tetragonal Ba₂AgCuS₄ in P4/mmm
functional: DFT-PBEsol
enthalpy of formation: -1.11 eV/atom

hexagonal BaMgPH in P6₃mc, -1% biaxial strain in the (0001) plane
functional: hybrid DFT (HSE06)
calculated minimum vertical band gap: 2.336 eV
E(ε) − E(0): 1.521 meV/atom
half-trace of the in-plane stress tensor (compression negative): -1.073 GPa

trigonal BaBiAsO₆ in P312
functional: LDA (VWN)
calculated minimum vertical band gap: 1.804 eV

orthorhombic Al₅Ge in Cmmm
functional: DFT-PBEsol
cell volume per atom: 16.5 Å3/atom

orthorhombic VIrO₄ in Cmmm
functional: DFT (r2SCAN)
cell volume per atom: 10.2 Å3/atom

hexagonal Zn₃S₂Se in P6₃mc
functional: PET-MAD-S 1.6 (machine-learned potential)
isotropic average of the lattice thermal conductivity tensor at 300 K: 16.93 W/m-K
κ_lat ⊥ c at 300 K: 17.75 W/m-K
c-axis component of the lattice thermal conductivity tensor at 300 K: 15.31 W/m-K
orientation-averaged phonon thermal conductivity at 300 K for isotopically pure material: 17.84 W/m-K

MgZnCdSe2Te in P1
functional: GW (G0W0@PBEsol)
calculated bandgap: 2.12 eV

rhombohedral YCuZnAl in R3m
functional: DFT (LDA)
enthalpy of formation: -0.36 eV/atom